Simulation summary

La3Cu2Te7 [Ama2, orthorhombic] by r2SCAN+rVV10 → average QTAIM charge of La 1.69 e, average QTAIM charge of Cu 0.20 e, average QTAIM charge of Te -0.78 e
Nb3WMo8 [Immm, orthorhombic] by r2SCAN → average QTAIM charge of Nb 0.66 e, average QTAIM charge of W -0.31 e, average QTAIM charge of Mo -0.21 e
Hg3In2Se6 [R3, rhombohedral] by r2SCAN+rVV10 → average QTAIM charge of Hg 0.41 e, average QTAIM charge of In 1.14 e, average QTAIM charge of Se -0.58 e
MnCrWO6 [P-1, triclinic] by r2SCAN+U → average QTAIM charge of Mn 1.91 e, average QTAIM charge of Cr 1.89 e, average QTAIM charge of W 3.18 e, average QTAIM charge of O -1.16 e
U3Fe2C5 [I4/mmm, tetragonal] by r2SCAN → average QTAIM charge of U 1.84 e, average QTAIM charge of Fe 0.50 e, average QTAIM charge of C -1.30 e
Sc5CoPd4 [P4/mmm, tetragonal] by r2SCAN → average QTAIM charge of Sc 1.56 e, average QTAIM charge of Co -1.50 e, average QTAIM charge of Pd -1.58 e
Ni4AuIn [F-43m, cubic] by r2SCAN → average QTAIM charge of Ni -0.08 e, average QTAIM charge of Au -0.50 e, average QTAIM charge of In 0.83 e
ordered Sr0.5Ca0.5 [P4/mmm, tetragonal] by r2SCAN → average QTAIM charge of Sr 0.79 e, average QTAIM charge of Ca -0.79 e